DFT results

Formula  Space group  System  Theory  Result
cubic Y2O3  Ia-3  F on O's site next to N on O's site, charge 0, atom: Y with 1 N at 2.20 Å, 4 O at 2.20 to 2.38 Å and 1 F at 2.52 Å, 2.2 Å from the defect  r2SCAN  Bader charge of Y (ground state) 2.15 e; change in the Bader charge of Y (from the perfect crystal) -0.05 e
aluminum nitride  -  pair made of a C-for-N substitution and an Y-for-Al substitution, charge +3, atom: Y with 4 N at 2.15 to 2.95 Å and 1 C at 2.42 Å, part of the defect  r2SCAN  Bader charge of Y (ground state) 1.95 e